First-principles data

r²SCAN predicts that YSc5WO12 (P1) has a V/N of 12 A^3/atom.